Calculated properties

[RPBE] Sn diffusion in bulk hcp Ru (remark: the same calculation in r2SCAN missed its lab check): vacancy-mediated migration barrier of substitutional Sn on Ru sites, as an Sn–vacancy pair = 2.34 eV